Calculated properties

Task: estimate the RPBE-D3//r2SCAN+rVV10 result for Ni(PF<sub>3</sub>)<sub>4</sub>/α-cristobalite SiO<sub>2</sub>(101), single-silanol density 4.9 nm⁻² (adsorbed as the whole molecule, 0.61 per square nanometre) (remark: the same calculation in r2SCAN+rVV10 missed its lab check).
Answer: adsorption energy (negative if bound) -0.58 eV

Task: estimate the RPA+rSE@PBEsol//r2SCAN+rVV10 result for AlMe2Cl adsorbed on Si(111), with one Cl on each top Si atom (coverage 0.87 per nm², intact) (remark: not checked against measurements; counts from the monomer, though the vapour can be largely dimers).
Answer: adsorption energy (negative if bound) -0.37 eV

Task: estimate the RPA@PBEsol//r2SCAN+rVV10 result for acetylacetone (enol) adsorbed on bare α-Al2O3(0001) (adsorbed as the whole molecule, 0.73 per square nanometre) (remark: at best metastable, as a reacted form is lower in r2SCAN+rVV10).
Answer: adsorption energy (negative if bound) -1.75 eV

Q: What does RPA+rSE@PBEsol//r2SCAN+rVV10 give for CF<sub>2</sub>(ads) on bare monoclinic-phase HfO<sub>2</sub>(-111) (adsorbed as the whole molecule, 0.76 per square nanometre) (remark: not checked against measurements; at best metastable, as a reacted form is lower in r2SCAN+rVV10)?
A: The adsorption energy (negative if bound) is -1.52 eV.